rhombohedral ThBi₂B₂O₈ [No. 166]
functional: HSE06 with spin-orbit coupling
difference between the direct and fundamental band gaps (HSE06+SOC): 0.09 eV
spin–orbit lowering of the HSE06 gap E_g: 0.61 eV